* monoclinic Ba1 P2 S6 in C2/c, #15: r²SCAN+rVV10 hole mass (at 6° from a) 0.85 m_e, hole mass (at 6° from the normal to the ab plane) 2.8 m_e, hole mass (along b) 16 m_e